First-principles data

amorphous InGaZnO4, O atom (bonded to 2 In and 2 Ga; to 1 In and 2 Ga without the defect; 3.42 Å from the defect) at interstitial H (charge -1; as a hydroxyl; nearest metals Ga at 2.4 Å, In at 2.6 Å, Ga at 2.7 Å, Zn at 2.8 Å and In at 3.3 Å) by r2SCAN (remark: not checked against measurements; a learned potential made the glass; it may ionize in a larger cell; metals trap two of the electrons, and in HSE06 such forms are almost never as stable as charge +1; without the cell's charged background, about 0.2 eV higher per unit of positive charge; with the core hole its sign may differ) => ΔEB(O 1s, initial state) with respect to the pristine-film O average 0.34 eV, change in the atom's initial-state O 1s binding energy on introducing the defect 0.34 eV